* α-cristobalite SiO2(101) surface with a single-silanol density of 4.9 nm⁻², reaction Hf-O-H* + Hf(NMe2)4 → Hf-O-Hf(NMe2)3* + HNMe2 (next cycle's ligand exchange; following O-H* + HfCl4 → O-HfCl3* + HCl and then O-HfCl3* + H2O → O-HfCl2(OH)* + HCl and then O-HfCl2(OH)* + H2O → O-HfCl(OH)2* + HCl and then O-HfCl(OH)2* + H2O → O-Hf(OH)3* + HCl; the grafted Hf is bonded to one O and one OH of the surface), 1.63 nm² surface cell: HSE06-D3(BJ)//r2SCAN+rVV10 (remark: r2SCAN+rVV10 missed its lab check on barriers; a lower path may exist; other bonds change too) activation energy with respect to the adsorbed reactant 0.24 eV, relative energy of the transition state (zero = separated reactants) -1.78 eV, reverse barrier from the adsorbed products 1.07 eV, overall energy barrier including desorption (largest rise from any state to a later one) 1.32 eV